First-principles data

Within r2SCAN+rVV10, a Sn-for-S substitution (Sn_S) in hexagonal CdS (remark: this charge state isn't settled) is found to have a shortest Sn–S bond length, q = +4 of 2.64 Å, a displacement of Sn from the lattice site in charge state +4 of 1.76 Å, a shortest Sn–S bond length, q = +2 of 2.53 Å and a displacement of Sn from the lattice site in charge state +2 of 2.13 Å.
A Sn-for-S substitution (Sn_S) in 1T-HfS₂ was studied in HSE06, where its shortest Sn–S bond length, q = +4 equals 2.58 Å, its displacement of Sn from the lattice site in charge state +4 equals 1.37 Å, its shortest Sn–S bond length, q = +2 equals 2.65 Å, its displacement of Sn from the lattice site in charge state +2 equals 0.97 Å, its shortest Sn–Hf bond length, q = 0 equals 2.97 Å and its displacement of Sn from the lattice site in charge state 0 equals 0.61 Å.
A Sn-for-S substitution (Sn_S) in 2H-MoS₂ (space group P6₃/mmc) was studied in r2SCAN+rVV10, where its shortest Sn–S bond length, q = +1 equals 2.99 Å and its displacement of Sn from the lattice site in charge state +1 equals 0.76 Å.